{"formula": "MnPt4Zn3", "sg": "I4/mmm", "xc": "r2SCAN", "principal component of the electric field gradient at the manganese site [×10²¹ V/m²]": -2.45, "asymmetry parameter η of the Mn EFG tensor": 0.00, "size of the Mn NMR quadrupolar coupling C_Q [MHz]": 19.6, "highest zero-field quadrupole resonance frequency of the Mn nuclei [MHz]": 5.87}
{"formula": "La6N2Se3S", "sg": "C2/m", "xc": "r2SCAN", "principal component of the electric field gradient at the nitrogen site [×10²¹ V/m²]": 0.23, "asymmetry parameter η of the N EFG tensor": 0.60, "size of the N NMR quadrupolar coupling C_Q [MHz]": 0.112, "highest zero-field quadrupole resonance frequency of the N nuclei [MHz]": 0.101, "principal component of the electric field gradient at the sulfur site [×10²¹ V/m²]": -0.35, "asymmetry parameter η of the S EFG tensor": 0.54}
{"formula": "ErNiSi3", "sg": "Cmmm", "xc": "r2SCAN", "principal component of the electric field gradient at the nickel site [×10²¹ V/m²]": -2.34, "asymmetry parameter η of the Ni EFG tensor": 0.14, "size of the Ni NMR quadrupolar coupling C_Q [MHz]": 9.16, "highest zero-field quadrupole resonance frequency of the Ni nuclei [MHz]": 4.59}
{"formula": "LaNi3Ga", "sg": "Imma", "xc": "r2SCAN", "principal component of the electric field gradient at the lanthanum site [×10²¹ V/m²]": -2.95, "asymmetry parameter η of the La EFG tensor": 0.26, "size of the La NMR quadrupolar coupling C_Q [MHz]": 14.7, "highest zero-field quadrupole resonance frequency of the La nuclei [MHz]": 3.13, "principal component of the electric field gradient at the gallium site [×10²¹ V/m²]": -9.74, "asymmetry parameter η of the Ga EFG tensor": 0.38}
{"formula": "Ag3Au7Sn2", "sg": "P2/m", "xc": "r2SCAN", "principal component of the electric field gradient at the tin site [×10²¹ V/m²]": -7.82, "asymmetry parameter η of the Sn EFG tensor": 0.22}
{"formula": "Y2Ir4SnGe3", "sg": "P-4m2", "xc": "r2SCAN", "principal component of the electric field gradient at the yttrium site [×10²¹ V/m²]": 3.75, "asymmetry parameter η of the Y EFG tensor": 0.14, "principal component of the electric field gradient at the tin site [×10²¹ V/m²]": -10.7, "asymmetry parameter η of the Sn EFG tensor": 0.00}
{"formula": "MgPd6Zn", "sg": "P4/mmm", "xc": "r2SCAN", "principal component of the electric field gradient at the magnesium site [×10²¹ V/m²]": -0.07, "asymmetry parameter η of the Mg EFG tensor": 0.00, "size of the Mg NMR quadrupolar coupling C_Q [MHz]": 0.355, "highest zero-field quadrupole resonance frequency of the Mg nuclei [MHz]": 0.107, "principal component of the electric field gradient at the zinc site [×10²¹ V/m²]": 0.17, "asymmetry parameter η of the Zn EFG tensor": 0.00}
{"formula": "Sr3Pd2Ag3", "sg": "Cmcm", "xc": "r2SCAN", "principal component of the electric field gradient at the palladium site [×10²¹ V/m²]": 4.00, "asymmetry parameter η of the Pd EFG tensor": 0.48, "size of the Pd NMR quadrupolar coupling C_Q [MHz]": 63.9, "highest zero-field quadrupole resonance frequency of the Pd nuclei [MHz]": 18.4}
{"formula": "Dy3PbC", "sg": "Pm-3m", "xc": "r2SCAN", "principal component of the electric field gradient at the lead site [×10²¹ V/m²]": 0.00, "principal component of the electric field gradient at the carbon site [×10²¹ V/m²]": 0.00}
{"formula": "Mg2SnN", "sg": "R-3m", "xc": "r2SCAN", "principal component of the electric field gradient at the magnesium site [×10²¹ V/m²]": 1.55, "asymmetry parameter η of the Mg EFG tensor": 0.00, "size of the Mg NMR quadrupolar coupling C_Q [MHz]": 7.45, "highest zero-field quadrupole resonance frequency of the Mg nuclei [MHz]": 2.23, "principal component of the electric field gradient at the tin site [×10²¹ V/m²]": -24.3, "asymmetry parameter η of the Sn EFG tensor": 0.00}
{"formula": "CaCoGe2", "sg": "Cmcm", "xc": "r2SCAN", "principal component of the electric field gradient at the calcium site [×10²¹ V/m²]": -2.02, "asymmetry parameter η of the Ca EFG tensor": 0.81, "size of the Ca NMR quadrupolar coupling C_Q [MHz]": 1.99, "highest zero-field quadrupole resonance frequency of the Ca nuclei [MHz]": 0.396, "principal component of the electric field gradient at the cobalt site [×10²¹ V/m²]": -3.04, "asymmetry parameter η of the Co EFG tensor": 0.19}
{"formula": "C14H15NO7", "sg": "P21", "xc": "r2SCAN+rVV10", "principal component of the electric field gradient at the nitrogen site [×10²¹ V/m²]": 5.42, "asymmetry parameter η of the N EFG tensor": 0.97, "size of the N NMR quadrupolar coupling C_Q [MHz]": 2.68, "highest zero-field quadrupole resonance frequency of the N nuclei [MHz]": 2.66}
{"formula": "Mg2Pt5Ga", "sg": "Pbam", "xc": "r2SCAN", "principal component of the electric field gradient at the magnesium site [×10²¹ V/m²]": 0.41, "asymmetry parameter η of the Mg EFG tensor": 0.97, "size of the Mg NMR quadrupolar coupling C_Q [MHz]": 1.97, "highest zero-field quadrupole resonance frequency of the Mg nuclei [MHz]": 0.522, "principal component of the electric field gradient at the gallium site [×10²¹ V/m²]": 4.92, "asymmetry parameter η of the Ga EFG tensor": 0.00}
{"formula": "HfTi3Rh2", "sg": "P4mm", "xc": "r2SCAN", "principal component of the electric field gradient at the hafnium site [×10²¹ V/m²]": 4.76, "asymmetry parameter η of the Hf EFG tensor": 0.00, "size of the Hf NMR quadrupolar coupling C_Q [MHz]": 388, "highest zero-field quadrupole resonance frequency of the Hf nuclei [MHz]": 83.2}
{"formula": "Cs2NaAlCl6", "sg": "Fm-3m", "xc": "r2SCAN+rVV10", "principal component of the electric field gradient at the cesium site [×10²¹ V/m²]": 0.00, "principal component of the electric field gradient at the sodium site [×10²¹ V/m²]": 0.00, "principal component of the electric field gradient at the aluminum site [×10²¹ V/m²]": 0.00, "principal component of the electric field gradient at the chlorine site [×10²¹ V/m²]": 11.4, "asymmetry parameter η of the Cl EFG tensor": 0.00, "size of the Cl NMR quadrupolar coupling C_Q [MHz]": 22.4}
{"formula": "Gd2CI2", "sg": "P-3m1", "xc": "r2SCAN+rVV10", "principal component of the electric field gradient at the iodine site [×10²¹ V/m²]": 10.6, "asymmetry parameter η of the I EFG tensor": 0.00, "size of the I NMR quadrupolar coupling C_Q [MHz]": 177, "highest zero-field quadrupole resonance frequency of the I nuclei [MHz]": 53.1}